| Formula | Space group | System | Method | Remark | CBM effective mass [m0] |
|---|---|---|---|---|---|
| ordered In₀.₄Al₀.₆Sb | I4̄m2 | - | r²SCAN | - | 0.07 |
| B5P2AsBi2 | P1 | - | LDA | - | 0.27 |
| Cs₂SbOF₅ | I4mm | - | r²SCAN+D3(BJ) | - | 0.77 |
| K5NaP2 | P3m1 | - | PBEsol | doubtful: the gap is so narrow that the bands may be inverted | 0.10 |
| sodium gallium iodide Na₃GaI₄ | I4/mmm | - | HSE12 | - | 0.30 |
| ordered LiAlSe₁.₅S₀.₅ | C2 | - | PBEsol | - | 0.41 |
| magnesium mercury sulfide MgHg₂S₃ | Cmc2₁ | - | PBEsol | - | 0.11 |
| Hf2Ti2SnS10 | C2/m | sheet, 2 layers | rVV10 | - | 0.50 |
| Sn₂HfS₄Se₂ | C2/m | two-dimensional crystal, 2 layers thick | rVV10 | - | 0.68 |
| ordered Ga₀.₆Al₀.₄P₀.₈Sb₀.₂ | Cm | - | LDA | - | 0.36 |
| As4S3Te3 | Cm | sheet, 1 layer | rev-vdW-DF2 | doubtful | 0.31 |
| BaTeI | Immm | - | EV93 | doubtful | 0.45 |
| zirconium palladium oxide ZrPd₂O₆ | P3̄1m | - | r²SCAN-L | - | 0.86 |
| Hg2Zn3S4Se | Cm | - | BEEF-vdW | - | 0.09 |
| RbMg3CdP3 | Pmm2 | - | r²SCAN | - | 0.39 |
| SnMg₃STe₂Se | Cm | - | OFR2 | - | 0.33 |